r²SCAN run on Sr₂Ga₃ (Cmcm, No. 63), neutral strontium-site vacancy (7-fold site), supercell of 50 atoms finished: mean outward shift of the defect site's first shell of neighbours = 0.068 Å, largest shift of a host atom = 0.196 Å
r²SCAN run on MgLa₂Zn₃Al₄ (P4̄m2, No. 115), neutral magnesium on the aluminum site (site 2 of 3), supercell of 30 atoms finished: mean outward shift of the defect site's first shell of neighbours = 0.062 Å, largest shift of a host atom = 0.065 Å